r2SCAN gives Ta2GeC [P63/mmc] a D_calc of 13.11 g/cm³, a formation energy ΔEcp relative to the most competing phases of 1 meV atom⁻¹, a cohesion energy of 7.39 eV/atom and an electronic DOS g(EF) of 0.29 per eV per atom. r2SCAN predicts that Gd3YO6 [Ia-3, #206] has a D_calc of 7.02 g/cm³, a formation energy ΔEcp relative to the most competing phases of -1 meV atom⁻¹ and a cohesion energy of 7.07 eV/atom. r2SCAN predicts that Ca4PdO6 [R-3c, #167] has a D_calc of 4.33 g/cm³, a formation energy ΔEcp relative to the most competing phases of -2 meV atom⁻¹ and a cohesion energy of 5.22 eV/atom. r2SCAN predicts that AgInS2 [Pna2_1, #33] has a D_calc of 4.83 g/cm³, a formation energy ΔEcp relative to the most competing phases of -31 meV atom⁻¹ and a cohesion energy of 3.37 eV/atom. In experiments on AgInS2 (chalcopyrite, I-42d), the density is 5 g/cm³ (X-ray). r2SCAN+rVV10 gives ordered BeGeSb0.5P1.5 [C2, #5] a D_calc of 4.11 g/cm³, a formation energy ΔEcp relative to the most competing phases of 59 meV atom⁻¹ and a cohesion energy of 3.87 eV/atom. r2SCAN+rVV10 predicts that Cd3Te2S [Imm2, #44] has a D_calc of 5.56 g/cm³, a formation energy ΔEcp relative to the most competing phases of 20 meV atom⁻¹ and a cohesion energy of 2.60 eV/atom. r2SCAN gives TaBr4Cl [P-1] a D_calc of 4.52 g/cm³, a formation energy ΔEcp relative to the most competing phases of 3 meV atom⁻¹ and a cohesion energy of 3.59 eV/atom. r2SCAN+rVV10 predicts that CsGeTaS5 [P-1, #2] has a D_calc of 4.38 g/cm³, a formation energy ΔEcp relative to the most competing phases of -21 meV atom⁻¹ and a cohesion energy of 4.60 eV/atom. When it is measured, the density is 4.363 g/cm³ (triclinic, calculated from X-ray cell). r2SCAN gives monoclinic UFeGe [P21/m] a D_calc of 11.28 g/cm³, a formation energy ΔEcp relative to the most competing phases of -38 meV atom⁻¹, a cohesion energy of 4.98 eV/atom and an electronic DOS g(EF) of 0.57 per eV per atom. r2SCAN predicts that NbCo2B [P2_1/c, #14] has a D_calc of 8.54 g/cm³, a formation energy ΔEcp relative to the most competing phases of 47 meV atom⁻¹, a cohesion energy of 5.90 eV/atom and an electronic DOS g(EF) of 0.45 per eV per atom. r2SCAN+U gives Nd2MnPdO6 [P2_1/c, #14] a D_calc of 7.34 g/cm³ and a formation energy ΔEcp relative to the most competing phases of 52 meV atom⁻¹. r2SCAN gives HgP [R-3m, #166] a D_calc of 7.95 g/cm³ and a cohesion energy of 1.91 eV/atom. r2SCAN predicts that Sc5S6 [C2/m] has a D_calc of 3.31 g/cm³, a formation energy ΔEcp relative to the most competing phases of -30 meV atom⁻¹, a cohesion energy of 5.65 eV/atom and an electronic DOS g(EF) of 0.43 per eV per atom. r2SCAN+rVV10 gives InO [I4/mmm, #139] a D_calc of 6.02 g/cm³, a formation energy ΔEcp relative to the most competing phases of 21 meV atom⁻¹ and a cohesion energy of 4.29 eV/atom. r2SCAN gives La2Mn2Co15 [R-3m] a D_calc of 8.27 g/cm³, a formation energy ΔEcp relative to the most competing phases of 41 meV atom⁻¹, a cohesion energy of 4.49 eV/atom and an electronic DOS g(EF) of 0.58 per eV per atom. r2SCAN gives AlB2-type ZrB2 [P6/mmm] a D_calc of 6.07 g/cm³, a formation energy ΔEcp relative to the most competing phases of -279 meV atom⁻¹, a cohesion energy of 7.09 eV/atom and an electronic DOS g(EF) of 0.09 per eV per atom. In experiments on it, the density is 6.11 g/cm³ and the cohesive energy is 7.11 eV per atom (hexagonal, atomization energy from thermochemical data at 298 K).